First-principles data

Mo14O76TeV14 (P1, #1) was studied in r2SCAN+rVV10, where its E_form equals -2.18 eV/atom. AgBO2 (P21/c, #14) was studied in r2SCAN, where its E_form equals -1.62 eV/atom. BaCeKO6Ta (F-43m, #216) was studied in r2SCAN, where its E_form equals -3.19 eV/atom. BBe2LiO4 (I-4, #82) was studied in r2SCAN, where its E_form equals -2.68 eV/atom.